AlMn$_{6}$Si in P4/mmm, no. 123, neutral vacancy on the Mn sublattice | DFT-r2SCAN | change in total supercell magnetisation on introducing a vacancy: 5.89 μB
CaGd$_{3}$Li$_{2}$O$_{12}$Ru$_{2}$ in P1, no. 1, neutral vacancy on the O sublattice | DFT-r2SCAN | change in total supercell magnetisation on introducing a vacancy: 0.79 μB
Mg$_{3}$O$_{6}$Ru in R3, no. 146, neutral vacancy on the O sublattice | DFT-r2SCAN | change in total supercell magnetisation on introducing a vacancy: 2 μB
L10 CoPt in P4/mmm, no. 123, neutral vacancy on the Pt sublattice | DFT-r2SCAN | change in total supercell magnetisation on introducing a vacancy: 0.13 μB
Tm4As3Se in #139, V_Se^0 | DFT-r2SCAN (remark: 4f moments left out) | change in total supercell magnetisation on introducing a vacancy: 0.00 μB
BHf$_{4}$N$_{2}$ in C2/m, no. 12, neutral vacancy on the N sublattice | DFT-r2SCAN | change in total supercell magnetisation on introducing a vacancy: 0.00 μB
GeK$_{2}$Te$_{4}$Zn in I$\bar{4}$2m, no. 121, neutral vacancy on the Te sublattice | r2SCAN+rVV10 | change in total supercell magnetisation on introducing a vacancy: 0.00 μB
MnO$_{3}$Ti-I, neutral vacancy on the Ti sublattice | r2SCAN+U | change in total supercell magnetisation on introducing a vacancy: 2 μB
BK$_{3}$N$_{2}$ in P2$_{1}$/c, no. 14, neutral vacancy on the N sublattice | DFT-r2SCAN | change in total supercell magnetisation on introducing a vacancy: 1 μB
PtTi3N2 in P63/mmc, neutral N vacancy | DFT-r2SCAN | change in total supercell magnetisation on introducing a vacancy: 0.00 μB
O$_{4}$Te$_{2}$Zr$_{3}$ in I4/mmm, no. 139, neutral vacancy on the O sublattice | DFT-r2SCAN | change in total supercell magnetisation on introducing a vacancy: 0.00 μB
In$_{4}$Se$_{8}$Sn in I$\bar{4}$, no. 82, neutral vacancy on the In sublattice | r2SCAN+rVV10 | change in total supercell magnetisation on introducing a vacancy: 0.81 μB